MoSTe, sheet by PBE => mean distance to the nearest neighbour 2.530 Å, height between the outermost atoms 3.374 Å, lattice constant a 3.362 Å, mean distance from the Mo site to its 3 nearest neighbours 2.438 Å
Ag5InSn2 (Pmm2), +1.6% biaxial strain in the (010) plane by PBE => lattice constant a 4.951 Å, lattice constant b 6.255 Å, lattice constant c 5.399 Å, density 8.854 g/cm³, mean distance to the nearest neighbour 3.006 Å, shortest distance from In to its first shell of neighbours 3.001 Å
ordered SnSe0.25Te1.75 (Pm, no. 6) by r2SCAN+rVV10 => density of states within about 0.4 eV of the Fermi level 0.374 states/eV per atom
Co9Mg5Sb7 (P-6, no. 174) by PET-OMat-S (machine-learned potential) => volume 17 Å³/atom
SnSi2Ge3 (I-4m2, no. 119), +2% (001) biaxial strain by PBEsol => strain normal to the (001) plane -1.663 %
ordered CrI0.5Br2.5, sheet, in-plane εxx = εyy = +1% by PBEsol => largest spin moment on one atom 2.761 μB, energy relative to the unstrained cell 1.108 meV/atom, mean in-plane stress, positive in tension 0.395 N/m
Heusler Co2MnSi (Fm-3m, no. 225) by SevenNet-l3i5 (machine-learned potential) (remark: without LO-TO splitting) => top optical phonon 303 cm-1
Pt2SSe3, sheet, +2% biaxial strain in its plane by PBEsol => mean distance to the nearest neighbour 2.457 Å, height between the outermost atoms 2.586 Å, shortest distance from S to its first shell of neighbours 2.403 Å, longest distance from S to its first shell of neighbours 2.421 Å
WZr4C5 (R-3m, no. 166), -1.5% uniaxial strain parallel to [0001] by PBEsol => volume 12 Å³/atom
ZrO2 (zirconia) (P42/nmc, no. 137), -1% (001) biaxial strain by PBE => static permittivity 61; vs experiment: unstrained ZrO2 (tetragonal, P42/nmc): static permittivity 26 (ceramic, 298 K, at 100 kHz)
Mg3Zn2O5 (R-3m) by rigid-ion Morse (force field) => bulk modulus 177 GPa
HfGeO4 (hafnium germanate) (P2/c, no. 13) by rSCAN => mean electron mass 0.83 m_e
Al2Ga5InP8 (Cm, no. 8) by PBE => mean distance from the P site to its 4 nearest neighbours 2.410 Å
Mo5Nb3N8 (Cm, no. 8), +1.6% strain along [100], no Poisson relaxation by PBE (remark: doubtful: the differences between the cells may be largely numerical noise or rounding) => density of states within about 0.4 eV of the Fermi level 0.452 states/eV per atom
TiBe3 (R-3m, no. 166), +0.8% uniaxial strain parallel to [11-20] by r²SCAN => density of states within about 0.4 eV of the Fermi level 0.334 states/eV per atom, spin polarisation near the Fermi level 0.56 %, largest spin moment on one atom 0.753 μB
Pt3NiSi4 (I4mm, no. 107) by PBE => volume 14 Å³/atom
TiHf2ZrS8 (C222, no. 21), +2% uniaxial strain parallel to [001] by PET-OMAD-S (machine-learned potential) => volume 22 Å³/atom
Ti3CrN (Pm-3m), at 1.5 GPa by MS2 => density of states within about 0.2 eV of the Fermi level 0.950 states/eV per atom, spin polarisation near the Fermi level 19.36 %, largest spin moment on one atom 1.925 μB
NiSi2 (Fm-3m) by PBE => lowest optical phonon at the zone centre (negative if imaginary) 297.8 cm⁻¹
VKOTe (Pmm2, no. 25) by SevenNet-0 (machine-learned potential) (remark: doubtful: it relaxed to a cell whose proportions differ from the given one's by over 8%; without LO-TO splitting) => top optical phonon 502 cm-1
SnZnMn6C2 (P4/mmm, no. 123) by PBEsol => energy of formation -0.1 eV/atom
WCrN2 (Cm, no. 8) by PBEsol => density of states within about 0.2 eV of the Fermi level 0.555 states/eV per atom, mean Fermi velocity 3.765 10⁵ m/s
HgAg5SbO6 (P-31c, no. 163), -3.6% (11-20) biaxial strain by r²SCAN => theoretical band gap 0.0 eV
Cu2AgAl (P2/m, no. 10) by PBE => lattice constant a 4.581 Å, lattice constant b 2.828 Å, lattice constant c 4.621 Å, density 7.620 g/cm³, mean distance to the nearest neighbour 2.692 Å, β of the conventional cell 107.5 °